Computed values

Task: estimate the r2SCAN result for Ge3La2Ni3PdZn3 in P3m1 (remark: doubtful: it includes the strain energy of another functional's geometry).
Answer: energy of mixing from La2Pd4Zn3Ge3 and La2Ni4Zn3Ge3 in the P6/mmm structure 10.22 meV/atom